We ran harmonic transition-state theory on optB88-vdW//rev-vdW-DF2 on the reaction Ta((CH3)3CN)(N(CH3)2)* → Ta(N(CH3)2)* + (CH3)3CN* on N-terminated ε-TaN(10-11) (remark: the same calculation in rev-vdW-DF2 missed its lab check on barriers; the saddle has no imaginary mode on a rigid slab) and found that its log₁₀ of the forward rate constant k_f (s⁻¹) at 200 °C is 2.6, its log₁₀ of the forward rate constant k_f (s⁻¹) at 300 °C is 4.5, its log₁₀ of the forward rate constant k_f (s⁻¹) at 400 °C is 5.8 and its log10 of the reverse rate constant in s⁻¹ at 300 °C, per site at unit coverages is 5.7.
We ran harmonic transition-state theory on r2SCAN+rVV10//rev-vdW-DF2 on conversion of surface-bound cyclo[CCCHCHCHCH] to cyclo[CCCCHCHCH] by O adatoms, with OH* as co-product, on Ir(211) (remark: the same calculation in rev-vdW-DF2 missed its lab check on barriers; the barrier may be too low, as DFT didn't follow the whole path) and found that its log₁₀(k_1/s⁻¹), forward step, per site with θ = 1 for each adsorbed reactant, T = 200 °C is -6.1, its log₁₀(k_1/s⁻¹), forward step, per site with θ = 1 for each adsorbed reactant, T = 300 °C is -2.7, its log₁₀(k_1/s⁻¹), forward step, per site with θ = 1 for each adsorbed reactant, T = 400 °C is -0.4 and its log10 of the reverse rate constant in s⁻¹ at 300 °C, per site at unit coverages is -2.1.
We ran harmonic transition-state theory on rev-vdW-DF2 on the reaction Ti(CH3CH(CH3)O)4(NH2)* + H* → Ti(CH3CH(CH3)O)3(NH2)* + CH3CH(CH3)OH* on N/Ti-terminated TiN(100) (remark: this method missed its lab check on barriers; the saddle is only one stage's, and another may be higher; the barrier may be too low, as DFT didn't follow the whole path; DFT didn't follow the whole path) and found that its log₁₀(k_1/s⁻¹), forward step, per site with θ = 1 for each adsorbed reactant, T = 200 °C is -2.5, its log₁₀(k_1/s⁻¹), forward step, per site with θ = 1 for each adsorbed reactant, T = 300 °C is 0.4, its log₁₀(k_1/s⁻¹), forward step, per site with θ = 1 for each adsorbed reactant, T = 400 °C is 2.4 and its log10 of the reverse rate constant in s⁻¹ at 300 °C, per site at unit coverages is 3.2.
We ran harmonic transition-state theory on optB88-vdW//rev-vdW-DF2 on the reaction Mo((CH3)3CN)2(N(CH3)2)2* → Mo((CH3)3CN)2(N(CH3)2)* + N(CH3)2* on Mo(110) precovered with 4.6 NH per nm² (1.75 nm² cell) (remark: the same calculation in rev-vdW-DF2 missed its lab check on clean surfaces' barriers; may be too fast, as any rise to the separated fragments isn't counted) and found that its log₁₀ of the forward rate constant k_f (s⁻¹) at 200 °C is 9.6, its log₁₀ of the forward rate constant k_f (s⁻¹) at 300 °C is 10.2, its log₁₀ of the forward rate constant k_f (s⁻¹) at 400 °C is 10.6 and its log10(s_r) at 300 °C, with s_r the reactive sticking coefficient without blocking by the layer is 0.0.
When the reaction Al(N(CH3)2)2(acac)* → Al(N(CH3)2)2* + acac* on Al/Co-terminated CoAl(110) (acac: acetylacetonate) is calculated with harmonic transition-state theory on r2SCAN+rVV10//rev-vdW-DF2 (remark: the same calculation in rev-vdW-DF2 missed its lab check on barriers; the slab's lower magnetic state isn't used), the log₁₀ of the forward rate constant k_f (s⁻¹) at 200 °C is 6.1, the log₁₀ of the forward rate constant k_f (s⁻¹) at 300 °C is 7.5, the log₁₀ of the forward rate constant k_f (s⁻¹) at 400 °C is 8.6, the log10 of the reverse rate constant in s⁻¹ at 300 °C, per site at unit coverages is 10.9 and the log₁₀ of the surface reaction probability per collision from the gas phase at 300 °C is 0.0.
We ran harmonic transition-state theory on rev-vdW-DF2 on the elementary step cyclo[C(C(C)(CH3))CHCHC(C)CHCH]* + O* -> cyclo[C(C(C)(CH3))CHCC(C)CHCH]* + OH* on the Ru(10-11) surface (remark: this method missed its lab check on barriers) and found that its log₁₀(k_1/s⁻¹), forward step, per site with θ = 1 for each adsorbed reactant, T = 200 °C is -3.3, its log₁₀(k_1/s⁻¹), forward step, per site with θ = 1 for each adsorbed reactant, T = 300 °C is -0.5, its log₁₀(k_1/s⁻¹), forward step, per site with θ = 1 for each adsorbed reactant, T = 400 °C is 1.6 and its log10 of the reverse rate constant in s⁻¹ at 300 °C, per site at unit coverages is 5.2.
We ran harmonic transition-state theory on r2SCAN+rVV10//rev-vdW-DF2 on ZnCl2* → ZnCl* + Cl* on Rh(111) precovered with 11.9 Zn/nm² (surface cell area 1.01 nm²) (remark: the same calculation in rev-vdW-DF2 missed its lab check on clean surfaces' barriers; the surface itself rearranges; an adsorbed state may be short-lived; the slab's lower magnetic state isn't used) and found that its log₁₀ of the forward rate constant k_f (s⁻¹) at 200 °C is 11.8, its log₁₀ of the forward rate constant k_f (s⁻¹) at 300 °C is 12.1 and its log₁₀ of the forward rate constant k_f (s⁻¹) at 400 °C is 12.2.
We ran harmonic transition-state theory on optB88-vdW//rev-vdW-DF2 on F atom transfer from adsorbed SiF3N(CH3)2 to the Si-terminated Mo3Si(110) surface, leaving SiF2N(CH3)2* (remark: the same calculation in rev-vdW-DF2 missed its lab check on barriers; the barrier may be too low, as DFT didn't follow the whole path; DFT didn't follow the whole path) and found that its log₁₀ of the forward rate constant k_f (s⁻¹) at 200 °C is 6.2, its log₁₀ of the forward rate constant k_f (s⁻¹) at 300 °C is 7.0, its log₁₀ of the forward rate constant k_f (s⁻¹) at 400 °C is 7.5, its log10 of the reverse rate constant in s⁻¹ at 300 °C, per site at unit coverages is 1.7 and its log₁₀ of the surface reaction probability per collision from the gas phase at 300 °C is -4.8.
When the reaction AlH(Me-amd)* → Al(Me-amd)* + H* on Co(0001) (Me-amd: N,N'-dimethylacetamidinate) is calculated with harmonic transition-state theory on rev-vdW-DF2 (remark: this method missed its lab check on barriers), the log₁₀ of the forward rate constant k_f (s⁻¹) at 200 °C is 3.7, the log₁₀ of the forward rate constant k_f (s⁻¹) at 300 °C is 5.0, the log₁₀ of the forward rate constant k_f (s⁻¹) at 400 °C is 6.0 and the log10 of the reverse rate constant in s⁻¹ at 300 °C, per site at unit coverages is 4.2.
We ran harmonic transition-state theory on RPBE//rev-vdW-DF2 on CNH(ads) → NH(ads) + C(ads) on Cu(111) and found that its log₁₀ of the forward rate constant k_f (s⁻¹) at 200 °C is -20.2, its log₁₀ of the forward rate constant k_f (s⁻¹) at 300 °C is -14.8, its log₁₀ of the forward rate constant k_f (s⁻¹) at 400 °C is -10.9 and its log10 of the reverse rate constant in s⁻¹ at 300 °C, per site at unit coverages is 6.5.
We ran harmonic transition-state theory on optB88-vdW//rev-vdW-DF2 on I loss from SiI2N(C(CH3)(NCH3))(CH3)* to give SiIN(C(CH3)(NCH3))(CH3)* + I* on the Ni-terminated (100) facet of δ-Ni2Si (axis order b < a < c) (remark: the same calculation in rev-vdW-DF2 missed its lab check on barriers) and found that its log₁₀ of the forward rate constant k_f (s⁻¹) at 200 °C is 12.2, its log₁₀ of the forward rate constant k_f (s⁻¹) at 300 °C is 12.3 and its log₁₀ of the forward rate constant k_f (s⁻¹) at 400 °C is 12.3.
We ran harmonic transition-state theory on r2SCAN+rVV10//rev-vdW-DF2 on the surface reaction NiF2_ads → NiF_ads + F_ads on NiSi(111), Ni/Si termination (remark: the same calculation in rev-vdW-DF2 missed its lab check on barriers; the saddle has no imaginary mode on a rigid slab; the surface itself rearranges; the barrier may be too low, as DFT didn't follow the whole path) and found that its log₁₀ of the forward rate constant k_f (s⁻¹) at 200 °C is 10.6, its log₁₀ of the forward rate constant k_f (s⁻¹) at 300 °C is 10.9 and its log₁₀ of the forward rate constant k_f (s⁻¹) at 400 °C is 11.2.
We ran harmonic transition-state theory on r2SCAN+rVV10//rev-vdW-DF2 on the reaction Mo((CH3)3CN)* → Mo* + (CH3)3CN* on Mo/Si-terminated tetragonal MoSi2(110) (remark: the same calculation in rev-vdW-DF2 missed its lab check on barriers; the saddle is mainly another motion than the bond's breaking) and found that its log₁₀ of the forward rate constant k_f (s⁻¹) at 200 °C is 8.1, its log₁₀ of the forward rate constant k_f (s⁻¹) at 300 °C is 8.8, its log₁₀ of the forward rate constant k_f (s⁻¹) at 400 °C is 9.2 and its log10 of the reverse rate constant in s⁻¹ at 300 °C, per site at unit coverages is 7.4.
When AlBrCl* dissociation to AlBr* + Cl* on the (110) face of the γ phase of TiAl, Al-terminated is calculated with harmonic transition-state theory on rev-vdW-DF2 (remark: this method missed its lab check on barriers), the log₁₀ of the forward rate constant k_f (s⁻¹) at 200 °C is 9.0, the log₁₀ of the forward rate constant k_f (s⁻¹) at 300 °C is 9.6, the log₁₀ of the forward rate constant k_f (s⁻¹) at 400 °C is 10.1 and the log10 of the reverse rate constant in s⁻¹ at 300 °C, per site at unit coverages is 11.7.
When the elementary step N(CH3)2* → CH3NCH2* + H* on β-Mo2N(001) (Mo/N termination) is calculated with harmonic transition-state theory on RPBE//rev-vdW-DF2, the log₁₀ of the forward rate constant k_f (s⁻¹) at 200 °C is 6.7, the log₁₀ of the forward rate constant k_f (s⁻¹) at 300 °C is 7.7, the log₁₀ of the forward rate constant k_f (s⁻¹) at 400 °C is 8.4 and the log10 of the reverse rate constant in s⁻¹ at 300 °C, per site at unit coverages is 2.9.
When the reaction Si2H6* + Cl* → SiH3SiH2* + HCl* on Si-terminated MnP-type RhSi(011) (axes b < a < c) is calculated with harmonic transition-state theory on RPBE//rev-vdW-DF2 (remark: a lower minimum lies just before the saddle; further bonds break past the saddle), the log₁₀(k_1/s⁻¹), forward step, per site with θ = 1 for each adsorbed reactant, T = 200 °C is 0.5, the log₁₀(k_1/s⁻¹), forward step, per site with θ = 1 for each adsorbed reactant, T = 300 °C is 2.7 and the log₁₀(k_1/s⁻¹), forward step, per site with θ = 1 for each adsorbed reactant, T = 400 °C is 4.2.